First-principles data

* perovskite-phase SrTiO3 with Ca occupying 1 of the Sr sites and Hf occupying 1 of the Ti sites in 8 formula units, single quasirandom supercell, lattice fixed at its zero-stress parameters, P1 symmetry, a ≤ b ≤ c in pseudocubic notation, single-domain state at 0 K: PBEsol (remark: the same calculation in r2SCAN+rVV10 missed its lab check; the perovskite cell's tilts and polarity may come from its cation order; functionals disagree over twofold along one direction; the cell is polar, so this may be a frozen ferroelectric's response; omits the quantum motion that keeps real SrTiO3 non-polar) mean static dielectric constant ε_0 107, static relative permittivity along the a axis 100, static dielectric constant along b 142, static permittivity parallel to the c axis 79.0